| compound | symmetry | system | theory | total magnetic moment per atom [μB/atom] |
|---|---|---|---|---|
| trigonal iron thiogallate | - | alternating spin-up and spin-down (0001) planes | SOGGA11 | 0.00 |
| La₂Rh₄FeAs₃ | P-4m2 | - | rMGGAC | 0.30 |